Task: estimate the evGW0@r2SCAN result for ordered AgGaTe0.5Se1.5 (space group C2).
Answer: calculated smallest direct gap 1.320 eV

Q: What does PBEsol give for B7NP6 (space group I-4m2) (-3.6% uniaxial strain along [001], other dimensions held)?
A: The calculated smallest direct gap is 0.285 eV.